| Compound | Symmetry | System | Method | Remark | Result |
|---|---|---|---|---|---|
| Ta5N6 | P63/mcm | H trapped at a vacancy of N, H next to 4 Ta | DFT (r2SCAN) | not checked against measurements; the real crystal is probably full of vacancies, unlike this ideal one | binding energy of interstitial H to the vacancy (positive if they attract, without zero-point energy) 1.12 eV; binding energy of interstitial H to the vacancy (positive if they attract, with zero-point energy) 1.28 eV |
| Ta4N5 | I4/m | H trapped at a vacancy of Ta, H adjacent to 1 N | RPBE on rescaled r2SCAN geometries | not checked against measurements | binding energy of interstitial H to the vacancy (positive if they attract, without zero-point energy) 1.08 eV; binding energy of interstitial H to the vacancy (positive if they attract, with zero-point energy from r2SCAN) 1.09 eV |